DFT results

At the rev-vdW-DF2 level, substitutional antimony on the germanium site (Sb$_{\mathrm{Ge}}$) in RhZr$_{4}$Ge (space group #97) (sublattice concentration 1/4) (remark: doubtful: it includes the strain energy of another functional's geometry) shows a substitution energy of 0.63 eV. At the DFT (LDA) level, Sb substituting for Te (site 5 of 5) in Zr4SnSe5Te5 (space group P3m1) (1 in 15) (remark: doubtful: it includes the strain energy of another functional's geometry) shows a substitution energy of 1.46 eV. At the r²SCAN+D3(BJ) level, substitutional indium on the tin site (In$_{\mathrm{Sn}}$) (site 1 of 2) in Sn$_{3}$ZrSe$_{8}$ (space group #10) (sublattice concentration 1/9) shows a substitution energy of 0.32 eV. At the DFT (LDA) level, Nb substituting for Cd in Cu2CdSiS4 (space group Pmn21) (1 in 4) (remark: doubtful: it includes the strain energy of another functional's geometry) shows a substitution energy of 1.69 eV. According to DFT-r2SCAN, substitutional W on the Ta site (site 1 of 2) in monoclinic Ta<sub>2</sub>MoAlN<sub>2</sub> (space group P2<sub>1</sub>/m) (1-in-8 replacement) has a substitution energy of 2.09 eV. At the DFT-r2SCAN level, substitutional zinc on the copper site (Zn$_{\mathrm{Cu}}$) in infinite-layer CuCaO$_{2}$ (sublattice concentration 1/8) shows a substitution energy of -0.95 eV. At the BEEF-vdW level, substitutional hafnium on the niobium site (Hf$_{\mathrm{Nb}}$) in RhIrNb$_{2}$ (space group #123) (sublattice concentration 1/16) shows a substitution energy of -0.61 eV. At the DFT-r2SCAN level, substitutional bismuth on the tin site (Bi$_{\mathrm{Sn}}$) (site 3 of 3) in Sn$_{3}$Pt$_{2}$MgSr$_{2}$ (space group #8) (sublattice concentration 1/12) shows a substitution energy of 0.48 eV. At the DFT-r2SCAN level, substitutional barium on the calcium site (Ba$_{\mathrm{Ca}}$) (12-fold site) in Zn$_{2}$Au$_{2}$Ca$_{3}$Sb$_{4}$ (space group #164) (sublattice concentration 1/9) shows a substitution energy of -0.29 eV. At the DFT-r2SCAN level, substitutional silicon on the nitrogen site (Si$_{\mathrm{N}}$) (next to 1 Mg and 3 Sc) in SnSc$_{6}$MgN$_{8}$ (space group #111) (sublattice concentration 1/16) shows a substitution energy of 5.88 eV. At the AM05 level, substitutional silver on the palladium site (Ag$_{\mathrm{Pd}}$) (site 4 of 4) in AuPd$_{8}$Y$_{3}$ (space group #8) (sublattice concentration 1/24) (remark: doubtful: it includes the strain energy of another functional's geometry) shows a substitution energy of 0.62 eV. At the BEEF-vdW level, substitutional lutetium on the calcium site (Lu$_{\mathrm{Ca}}$) in CaTiF$_{6}$ (calcium fluorotitanate) (space group #12) (sublattice concentration 1/4) (remark: doubtful: it includes the strain energy of another functional's geometry) shows a substitution energy of -0.22 eV. According to DFT-PBEsol, substitutional zirconium on the lanthanum site (Zr$_{\mathrm{La}}$) in AuPd$_{3}$La$_{2}$As$_{4}$ (space group #21) (sublattice concentration 1/6) has a substitution energy of 2.66 eV. According to DFT (LDA), substitutional silicon on the antimony site (Si$_{\mathrm{Sb}}$) in SbAs$_{3}$Te$_{6}$ (space group #11) (sublattice concentration 1/4) (remark: doubtful: it includes the strain energy of another functional's geometry) has a substitution energy of 0.69 eV. At the MACE-MPA-0 (machine-learned potential) level, substitutional niobium on the zirconium site (Nb$_{\mathrm{Zr}}$) in ordered Zr$_{0.5}$Ti$_{0.5}$PdCuIn (space group #115) (sublattice concentration 1/4) shows a substitution energy of 1.32 eV. According to DFT-PBEsol, substitutional antimony on the sulfur site (Sb$_{\mathrm{S}}$) (site 3 of 3) in wurtz-stannite HgCu$_{2}$SiS$_{4}$ (sublattice concentration 1/16) has a substitution energy of 2.09 eV.